Computed values

formula  space group  case  method  remark  formation energy [eV]
monoclinic Zn6S5Se  Pm  neutral S self-interstitial, 24-atom cell, from the pure elements  DFT-HSE06  -  2.53
BaMg2AuZn  I4mm  neutral Ba vacancy, 25-atom cell, from the pure elements  DFT-HSE06  doubtful: it includes the strain energy of another functional's geometry  2.62
cubic Pd7Ge  Fm-3m  neutral vacant Pd site (next to 12 Pd), 32-atom cell, Pd-rich  SevenNet-l3i5 (machine-learned potential)  -  0.92
SrRuFeGe2  I-4m2  neutral Fe vacancy, 25-atom cell, from the pure elements  DFT-HSE06  doubtful: it includes the strain energy of another functional's geometry  0.88